Compound	Space group	Case	Functional	Remark	Defect formation energy [eV]
hexagonal LiF$_{2}$H	P6$_{3}$/mmc	neutral vacant H site (VH), 32-site supercell, all Δμ = 0 relative to the elemental phases	r2SCAN	-	3.97
orthorhombic TiMo$_{2}$Ge$_{6}$	C222	neutral vacant Ge site (VGe) (next to 5 Ge, 2 Mo and 3 Ti), 36-site supercell, all Δμ = 0 relative to the elemental phases	MACE-MPA-0 (machine-learned potential)	-	0.91
trigonal Ta$_{2}$TiSi$_{3}$C$_{6}$	P3m1	neutral antisite Si on the Ta sublattice (SiTa) (site 2 of 2), 36-site supercell, all Δμ = 0 relative to the elemental phases	AM05	doubtful: it includes the strain energy of another functional's geometry	-0.35
cubic MgYScAl	F-43m	neutral antisite Y on the Al sublattice (YAl), 32-site supercell, all Δμ = 0 relative to the elemental phases	r2SCAN-L	doubtful: it includes the strain energy of another functional's geometry	2.51
orthorhombic KHgC$_{2}$N$_{2}$I	Cmcm	neutral antisite I on the Hg sublattice (IHg), 28-site supercell, all Δμ = 0 relative to the elemental phases	PET-OMat-S+D3(BJ) (machine-learned potential)	-	1.41
orthorhombic MgSO$_{4}$ (magnesium sulfate)	Pmn2$_{1}$	neutral vacant O site (VO) (site 3 of 3), 24-site supercell, all Δμ = 0 relative to the elemental phases	PBEsol+D3(BJ)	doubtful: it includes the strain energy of another functional's geometry	3.60
triclinic FeAsO$_{4}$ (ferric arsenate)	P-1	neutral vacant O site (VO) (site 2 of 4), 36-site supercell, all Δμ = 0 relative to the elemental phases	r2SCAN+rVV10	doubtful: it includes the strain energy of another functional's geometry	2.70
TaNbW4Mo2	P-4m2	neutral Ta vacancy, 32-atom cell, from the pure elements	r2SCAN	-	4.63
Sr2Zn3Ga4Si	P-4m2	neutral Ga vacancy (site 1 of 3), 30-atom cell, from the pure elements	WC	doubtful: it includes the strain energy of another functional's geometry	1.35
trigonal AuSnSb	P3m1	neutral antisite Sn on the Sb sublattice (SnSb), 27-site supercell, all Δμ = 0 relative to the elemental phases	TM	doubtful: it includes the strain energy of another functional's geometry	-0.16
tetragonal Y$_{2}$Pt$_{4}$Ge$_{3}$Si	P-4m2	neutral H interstitial defect ($\mathrm{H_{i}}$), 30-site supercell, all Δμ = 0 relative to the elemental phases	r2SCAN+D3(BJ)-ATM	doubtful: it includes the strain energy of another functional's geometry	0.30
hexagonal Ba$_{5}$Ga$_{2}$Al$_{3}$Sn	P-6m2	neutral vacant Sn site (VSn), 44-site supercell, all Δμ = 0 relative to the elemental phases	LDA	doubtful: it includes the strain energy of another functional's geometry	2.70
tetragonal B$_{3}$N$_{2}$As	I-4m2	neutral vacant B site (VB) (next to 4 N), 30-site supercell, all Δμ = 0 relative to the elemental phases	LAK	doubtful: it includes the strain energy of another functional's geometry	-0.36
ScHfPtPd	F-43m	neutral Pt-on-Hf antisite, 32-atom cell, from the pure elements	r2SCAN	-	-1.12
tetragonal Ca$_{2}$AgIn$_{8}$	P4/mmm	neutral In self-interstitial ($\mathrm{In_{i}}$), 44-site supercell, all Δμ = 0 relative to the elemental phases	rev-vdW-DF2	doubtful: it includes the strain energy of another functional's geometry	0.77
orthorhombic Cu$_{14}$ZnGe	Amm2	neutral vacant Cu site (VCu) (site 2 of 7), 48-site supercell, all Δμ = 0 relative to the elemental phases	r2SCAN	-	1.21
tetragonal CdHg$_{2}$SeTe$_{2}$	I-4m2	neutral antisite Hg on the Te sublattice (HgTe), 30-site supercell, all Δμ = 0 relative to the elemental phases	r2SCAN	-	1.68
tetragonal Sc$_{12}$TiAl$_{3}$	P4/mmm	neutral Al self-interstitial ($\mathrm{Al_{i}}$), 32-site supercell, all Δμ = 0 relative to the elemental phases	PBEsol	-	1.44
monoclinic In$_{5}$Ga$_{3}$As$_{8}$	Pm	neutral vacant As site (VAs) (site 5 of 8), 32-site supercell, all Δμ = 0 relative to the elemental phases	HSE06	doubtful: it includes the strain energy of another functional's geometry	2.88
cubic NbIrCu$_{4}$	F-43m	neutral vacant Ir site (VIr), 24-site supercell, all Δμ = 0 relative to the elemental phases	PBEsol	-	3.54
Ru2NiB2	P4/mbm	neutral H interstitial, 40-atom cell, from the pure elements	SG4	doubtful: it includes the strain energy of another functional's geometry	0.35
monoclinic SrCaU$_{2}$O$_{8}$	P2/m	neutral vacant U site (VU) (site 1 of 2), 24-site supercell, all Δμ = 0 relative to the elemental phases	optPBE-vdW	doubtful: it includes the strain energy of another functional's geometry	19.19
Zr4Ag	I4/mmm	neutral C interstitial, 25-atom cell, Zr-rich	PBEsol	-	-1.30
orthorhombic BaMg$_{2}$S$_{3}$	Immm	neutral antisite S on the Mg sublattice (SMg), 30-site supercell, all Δμ = 0 relative to the elemental phases	PBEsol	-	4.14